PET-OMat-S (machine-learned potential) run on NaLiNb2O6 in R3, -2% biaxial strain in the (11-20) plane finished: energy difference ΔE with respect to the unstrained lattice = 5.886 meV atom⁻¹, average of the two in-plane principal stresses (tension taken as positive) = -4.078 GPa
GFN1-xTB (tight binding) run on SnSi2 in I-4m2 finished: lowest zone-center optical phonon frequency (negative if imaginary) = 36.77 cm-1
DFT-PBEsol run on Fe₆Co₅Pd in Pmmm, orthorhombic finished: electronic DOS in a window of about ±0.4 eV centered on the Fermi energy = 0.998 states/eV per atom, spin polarization around the Fermi energy = -70.05 %, largest on-site spin moment = 2.758 μB
DFT-PBE run on SnGeSi₆ in R3m, rhombohedral, at 3 GPa (remark: without LO-TO splitting) finished: highest Γ-point phonon frequency = 484 cm-1